{"compound": "zinc-blende GeSi", "system": "Mg in an interstitial position (Mg_i), ordered model, charge +2, no free-carrier scattering, 1e20 defects/cm³", "method": "r2SCAN + T-matrix and Boltzmann transport", "remark": "this method missed its lab check on dopants that give free carriers; the real, disordered material conducts heat much less well", "κ_L at 200 K [W/mK]": 124, "κ_L at 400 K [W/mK]": 66.8, "κ_L at 600 K [W/mK]": 46.6}
{"compound": "the gas-phase dissociative ionization e⁻ + RhBr3 → RhBr2 + Br⁺ + 2 e⁻", "method": "CCSD(T)//ωB97X-D3(BJ)", "remark": "not checked against measurements; a ground state's spin is unsure", "thermodynamic threshold (T = 0 K) [eV]": 13.52}
{"compound": "amorphous phase of In-Ga-Zn-O with 1:1:2 cation stoichiometry", "system": "Zn atom (bonded to 4 O; 3.59 Å from the defect) at an O vacancy holding two H (charge +2; as one H on metal and a hydroxyl; the missing O was bonded to 2 In and 2 Zn; nearest metals In at 2.0 Å, Zn at 2.5 Å, In at 2.8 Å, Zn at 3.1 Å and Zn at 3.5 Å)", "method": "LAK on r2SCAN geometries", "remark": "such values missed their lab check; a learned potential made the glass", "⁶⁷Zn quadrupolar coupling constant C_Q [MHz]": 21.2}
{"compound": "the gas-phase dissociation SiEt2Cl → SiEtCl + C2H5", "method": "CCSD(T)//ωB97X-D3(BJ)", "remark": "not checked against measurements", "D_0 [eV]": 2.22}
{"compound": "amorphous In-Ga-Zn oxide (In:Ga:Zn = 3:1:2)", "system": "Zn atom (bonded to 5 O; 2.47 Å from the defect) at an O vacancy holding two H (charge 0; as two H on metals; the missing O was bonded to 2 In and 1 Ga; nearest metals In at 1.8 Å, Ga at 2.1 Å, In at 2.4 Å, Ga at 3.1 Å and Zn at 3.4 Å)", "method": "HSE06 on r2SCAN geometries", "remark": "such values missed their lab check; a learned potential made the glass; includes a lasting rearrangement of the glass", "⁶⁷Zn quadrupolar coupling constant C_Q [MHz]": -31.0}
{"compound": "TaB2", "space_group": "P6/mmm", "system": "H trapped at a vacancy of B, H next to 3 Ta and 4 B, including the vacancy's formation, H taken from H2 gas, removed B referred to the pure element", "method": "PBEsol on rescaled r2SCAN geometries", "remark": "not checked against measurements; the real crystal is probably full of vacancies, unlike this ideal one", "E_sol (no ZPE) [eV]": 0.48, "ZPE-corrected solution energy (ZPE from r2SCAN) [eV]": 0.56}
{"compound": "hydroxylated h-La2O3(0001) with 10.0 OH nm⁻²", "system": "butanethiol adsorbed, 1.20 nm² cell", "method": "HSE06-D3(BJ)//r2SCAN+rVV10", "remark": "not checked against measurements; includes a rearrangement of the surface; the slab has a lower form; the surface has many forms, and lower ones may exist", "adsorption energy for molecular (undissociated) adsorption, negative if favorable [eV]": -0.98}
{"compound": "Mo(CH3NCH2) adsorbed on Mo(321)", "method": "rev-vdW-DF2", "net adsorbate charge (Bader partitioning of the electron density) [e]": -0.57, "adsorbate-induced work function change, one adsorbate per 1.11 nm² [eV]": -0.52, "highest adsorbate normal-mode frequency (harmonic approximation) [1/cm]": 2974}